Computed values

Q: What does r2SCAN meta-GGA give for antimony-121 Mössbauer spectra of Mn<sub>3</sub>Sm<sub>2</sub>Sb<sub>4</sub>S<sub>12</sub> in P-1, triclinic?
A: The mean isomer shift against InSb is -6.47 mm/s.

Q: What does r2SCAN meta-GGA give for antimony-121 Mössbauer spectra of VSb<sub>4</sub>O<sub>12</sub> in P1, triclinic?
A: The mean isomer shift against InSb is 8.06 mm/s.

Task: estimate the r²SCAN+rVV10 result for antimony-121 Mössbauer spectra of Pd<sub>4</sub>Ba<sub>3</sub>Sb<sub>4</sub> in Pmmm, orthorhombic.
Answer: mean isomer shift against InSb 0.96 mm/s

Task: estimate the r2SCAN meta-GGA result for the 121Sb Mössbauer spectrum of Sr2Rh3CuSb4 in P-4m2.
Answer: mean isomer shift against InSb 1.44 mm/s

Q: What does r2SCAN meta-GGA give for antimony-121 Mössbauer spectra of Au<sub>2</sub>Mg<sub>2</sub>SbAs in Pm, monoclinic?
A: The mean isomer shift against InSb is 0.55 mm/s.

Q: What does r²SCAN+rVV10 give for the 121Sb Mössbauer spectrum of La3Sb2O in Pnma?
A: The mean isomer shift against InSb is 1.29 mm/s.

Q: What does r²SCAN+rVV10 give for antimony-121 Mössbauer spectra of Cd<sub>2</sub>Ba<sub>5</sub>Sb<sub>5</sub>F in Cmcm, orthorhombic?
A: The mean isomer shift against InSb is 0.65 mm/s.

Task: estimate the r2SCAN meta-GGA result for antimony-121 Mössbauer spectra of Cu<sub>3</sub>PdSr<sub>2</sub>Sb<sub>4</sub> in P-4m2, tetragonal.
Answer: mean isomer shift against InSb 0.15 mm/s

Task: estimate the r²SCAN+rVV10 result for antimony-121 Mössbauer spectra of In<sub>4</sub>CdSb<sub>4</sub>S in R3m, rhombohedral.
Answer: mean isomer shift against InSb 0.55 mm/s

Q: What does r²SCAN+rVV10 give for the 121Sb Mössbauer spectrum of Sr3AlSb3 in Cmce?
A: The mean isomer shift against InSb is 1.26 mm/s.

Q: What does r2SCAN meta-GGA give for the 121Sb Mössbauer spectrum of Ni3VSb2(PO4)6 in R3?
A: The mean isomer shift against InSb is -6.71 mm/s.

Task: estimate the r²SCAN+rVV10 result for antimony-121 Mössbauer spectra of Cd<sub>2</sub>Ba<sub>2</sub>Sb<sub>3</sub> in C2/m, monoclinic.
Answer: mean isomer shift against InSb 0.56 mm/s